DFT results

We ran r²SCAN+D3(BJ)-ATM on Ge substituting for N (4-fold site) in LaTaN2O [Fmm2] (1 in 12) and found that its substitution energy is 5.84 eV.

We ran HISS on the (110) surface of Sc3NiZn2 [P4/mmm] (6.8 Å film) and found that its calculated band gap is 0.00 eV.